DFT results

r²SCAN+rVV10 run on p(2×1)-O/Mo(110) (0.5 ML, threefold hollow), surface Mo atom (bonded to 2 O and 10 Mo, and to N of the adsorbate; 1.0 Å below the adsorbate-free surface's top heavy atom) beside intact adsorbed imidazole, surface concentration Γ = 0.89 nm⁻² (remark: at best metastable, as a reacted form is lower) finished: Mo-O bond length (min) = 2.05 Å, distance from Mo to its farthest bonded O neighbor = 2.09 Å, shortest Mo–Mo bond length = 2.58 Å, length of the longest molybdenum–molybdenum bond = 3.24 Å, distance from surface Mo to the bonded N atom of the adsorbate = 2.30 Å